Simulation summary

formula & space group & theory & result \\
\hline
Ta4RePt2 (30-2) & P21/m, monoclinic & r²SCAN & work function Φ 4.72 eV \\
AuTaS3 & Cmcm, orthorhombic & HSE06 with spin-orbit coupling & computed Eg 0.30 eV \\
Nb2N3 (101) & P-4m2, tetragonal & PBEsol & surface energy γ 1.88 J/m2 \\
CoFeSi2O6 & P21/c, monoclinic & r2SCAN+U & compression modulus 107 GPa \\